DFT results

compound; symmetry; functional; remark; result
barium vanadium fluoride BaVF₆; R-3, #148; PET-OMat-S+D3(BJ) (machine-learned potential); doubtful: the cell is unstable against strain in DFT; "VRH shear modulus G 20.75 GPa; modulus of elasticity (Hill average) 53.74 GPa; c11 74.66 GPa; c12 29.85 GPa; c13 20.08 GPa; c33 106.1 GPa"
Co5Cu3Al2; Pm; PET-OMat-S (machine-learned potential); -; "VRH shear modulus G 60.58 GPa; modulus of elasticity (Hill average) 160.3 GPa; highest zone-center phonon frequency of the computed cell 474.1 cm⁻¹; mixing energy relative to Cu₄Al and Co₄Al in the R-3m structure 80.17 meV atom⁻¹; Poisson's ratio (Voigt–Reuss–Hill average) 0.323; longitudinal acoustic velocity (polycrystalline average) 5.526 km s⁻¹"
intermetallic CaRhZn₂; Cmcm, #63; PET-OMat-S (machine-learned potential); doubtful: the cell is unstable against strain in DFT; "VRH shear modulus G 21.59 GPa; modulus of elasticity (Hill average) 55.45 GPa; Poisson's ratio (Voigt–Reuss–Hill average) 0.284; longitudinal acoustic velocity (polycrystalline average) 3.487 km s⁻¹; aggregate shear-wave velocity V_S 1.914 km s⁻¹; Debye temperature derived from elastic moduli 236.9 K"
Ba2Ag; Pnma; PET-MAD-S 1.6 (machine-learned potential); -; "VRH shear modulus G 6.64 GPa; modulus of elasticity (Hill average) 16.96 GPa; Poisson's ratio (Voigt–Reuss–Hill average) 0.277; longitudinal acoustic velocity (polycrystalline average) 2.181 km s⁻¹; aggregate shear-wave velocity V_S 1.211 km s⁻¹; Debye temperature derived from elastic moduli 111.5 K"
zinc mercury telluride ZnHg₂Te₃; Cmc2₁, #36; Stillinger-Weber (force field); -; "VRH shear modulus G 16.01 GPa; modulus of elasticity (Hill average) 42.98 GPa; highest zone-center phonon frequency of the computed cell 261.4 cm⁻¹; mixing energy relative to ZnTe and HgTe in the P63mc structure 3.548 meV atom⁻¹; Poisson's ratio (Voigt–Reuss–Hill average) 0.342; longitudinal acoustic velocity (polycrystalline average) 3.005 km s⁻¹"
AlO₃Sb; R3m, #160; DFT (PBEsol); -; "VRH shear modulus G 58.88 GPa; modulus of elasticity (Hill average) 151.2 GPa; c11 271.8 GPa; c12 94.46 GPa; c13 25.88 GPa; c33 231.0 GPa"
AlC₂Fe₂GaLa₄; I4/mmm, #139; MACE-MPA-0 (machine-learned potential); -; "VRH shear modulus G 31.79 GPa; modulus of elasticity (Hill average) 83.30 GPa; highest zone-center phonon frequency of the computed cell 744.5 cm⁻¹; Poisson's ratio (Voigt–Reuss–Hill average) 0.310"
intermetallic Co₃Pt₄Ni; I4/mmm, #139; EAM (force field); -; "VRH shear modulus G 63.49 GPa; modulus of elasticity (Hill average) 174.4 GPa; c11 296.6 GPa; c12 199.5 GPa; c13 207.1 GPa; c33 253.4 GPa"
GeS₂Se₂Sn; P2₁/m, #11; rVV10; -; "VRH shear modulus G 18.36 GPa; modulus of elasticity (Hill average) 47.33 GPa; Poisson's ratio (Voigt–Reuss–Hill average) 0.289"
intermetallic Mn₄Cr₃Ru; Pmmm, #47; SevenNet-l3i5 (machine-learned potential); doubtful: the cell is unstable against strain in DFT; "VRH shear modulus G 64.47 GPa; modulus of elasticity (Hill average) 171.4 GPa; Poisson's ratio (Voigt–Reuss–Hill average) 0.329; longitudinal acoustic velocity (polycrystalline average) 5.541 km s⁻¹; aggregate shear-wave velocity V_S 2.795 km s⁻¹; Debye temperature derived from elastic moduli 407.6 K"
hafnium molybdenum silicide Hf₂MoSi₂; P4/mbm, #127; PET-OMat-S (machine-learned potential); -; "VRH shear modulus G 111.8 GPa; modulus of elasticity (Hill average) 274.6 GPa; c11 324.0 GPa; c12 114.9 GPa; c13 100.3 GPa; c33 249.8 GPa"
C₃N₆Y₂; C2/m, #12; DFT (LDA); -; "VRH shear modulus G 49.19 GPa; modulus of elasticity (Hill average) 129.9 GPa; Poisson's ratio (Voigt–Reuss–Hill average) 0.320"
intermetallic SrPt₂CuGa; I-4m2, #119; SevenNet-0 (machine-learned potential); -; "VRH shear modulus G 11.22 GPa; modulus of elasticity (Hill average) 32.38 GPa; c11 112.1 GPa; c12 69.46 GPa; c13 99.35 GPa; c33 143.5 GPa"
inverse perovskite OSnSr₃; -; MACE-MPA-0 (machine-learned potential); -; "VRH shear modulus G 36.87 GPa; modulus of elasticity (Hill average) 87.47 GPa; Poisson's ratio (Voigt–Reuss–Hill average) 0.186; longitudinal acoustic velocity (polycrystalline average) 4.461 km s⁻¹; aggregate shear-wave velocity V_S 2.771 km s⁻¹; Debye temperature derived from elastic moduli 301.3 K"
Sc2Se3; P21/m; PET-OMat-S (machine-learned potential); -; "VRH shear modulus G 21.82 GPa; modulus of elasticity (Hill average) 55.27 GPa; Poisson's ratio (Voigt–Reuss–Hill average) 0.267; longitudinal acoustic velocity (polycrystalline average) 3.982 km s⁻¹; aggregate shear-wave velocity V_S 2.246 km s⁻¹; Debye temperature derived from elastic moduli 254.1 K"
Cd₅SSeTe₃; R3m, #160; DFT (PBEsol); -; "VRH shear modulus G 14.51 GPa; modulus of elasticity (Hill average) 39.38 GPa; c11 69.19 GPa; c12 35.20 GPa; c13 32.19 GPa; c33 75.16 GPa"
CsRb2Au3Sb2; R-3m; PET-OMat-S (machine-learned potential); -; "VRH shear modulus G 5.72 GPa; modulus of elasticity (Hill average) 15.20 GPa; c11 22.06 GPa; c12 7.20 GPa; c13 11.74 GPa; c33 33.90 GPa"
magnesium platinum palladium germanide Mg₄PtPdGe₂; P-6m2, #187; PET-MAD-S 1.6 (machine-learned potential); -; "VRH shear modulus G 41.90 GPa; modulus of elasticity (Hill average) 106.2 GPa; c11 152.9 GPa; c12 74.97 GPa; c13 32.32 GPa; c33 119.0 GPa"
Hf3Pd2NiGaAl2; Amm2; PET-OMat-S (machine-learned potential); -; "VRH shear modulus G 60.44 GPa; modulus of elasticity (Hill average) 157.8 GPa; Poisson's ratio (Voigt–Reuss–Hill average) 0.305; longitudinal acoustic velocity (polycrystalline average) 4.599 km s⁻¹; aggregate shear-wave velocity V_S 2.435 km s⁻¹; Debye temperature derived from elastic moduli 316.1 K"
Cd6S5O; R3; MACE-MPA-0 (machine-learned potential); -; "VRH shear modulus G 15.32 GPa; modulus of elasticity (Hill average) 42.24 GPa; highest zone-center phonon frequency of the computed cell 353.4 cm⁻¹; mixing energy relative to CdO and CdS in the P63mc structure 25.40 meV atom⁻¹; Poisson's ratio (Voigt–Reuss–Hill average) 0.378; longitudinal acoustic velocity (polycrystalline average) 4.029 km s⁻¹"
barium tantalum oxide Ba₂Ta₂O₇; C2/m, #12; MACE-MPA-0 (machine-learned potential); -; "VRH shear modulus G 22.11 GPa; modulus of elasticity (Hill average) 58.49 GPa; Poisson's ratio (Voigt–Reuss–Hill average) 0.323; longitudinal acoustic velocity (polycrystalline average) 3.971 km s⁻¹; aggregate shear-wave velocity V_S 2.033 km s⁻¹; Debye temperature derived from elastic moduli 245.3 K"
tantalum vanadium chromium carbide TaVCrC₂; R3m, #160; PET-OMat-S (machine-learned potential); -; "VRH shear modulus G 112.6 GPa; modulus of elasticity (Hill average) 292.8 GPa; c11 438.2 GPa; c12 129.2 GPa; c13 163.5 GPa; c33 414.4 GPa"
mercury zinc telluride HgZn₂Te₃; I-4m2, #119; Stillinger-Weber (force field); -; "VRH shear modulus G 17.69 GPa; modulus of elasticity (Hill average) 47.30 GPa; c11 77.28 GPa; c12 31.34 GPa; c13 37.99 GPa; c33 66.23 GPa"
BrPZn₂; I-42d, #122; DFT (r2SCAN); -; "VRH shear modulus G 19.24 GPa; modulus of elasticity (Hill average) 50.91 GPa; c11 60.94 GPa; c12 39.35 GPa; c13 39.30 GPa; c33 76.06 GPa"